Simulation summary

| Compound | Symmetry | Case | Functional | Remark | Result |
|---|---|---|---|---|---|
| ZrSSe | P3m1 | neutral sulfur-on-selenium antisite defect (SSe) (site 2 of 3), 36-atom cell, from the pure elements | MACE-MPA-0 (machine-learned potential) | doubtful: it includes the strain energy of another functional's geometry | E_f -0.29 eV |
| MgZnO₂ | P4̄m2 | neutral hydrogen at an interstitial site (Hᵢ), 32-atom cell, from the pure elements | PBE+D3 | doubtful: it includes the strain energy of another functional's geometry | E_f 1.88 eV |
| Hf₃Ni₂Si₃ | Cmcm | - | r²SCAN+rVV10 | - | density of electronic states g(E) within roughly 0.4 eV on either side of the Fermi level 0.442 states/eV per atom |
| B2 RhAl | Pm-3m | (110) surface, 12.7 Å film | DFT (PBE) | - | density of electronic states g(E) within roughly 0.2 eV on either side of the Fermi level 0.331 states/eV per atom |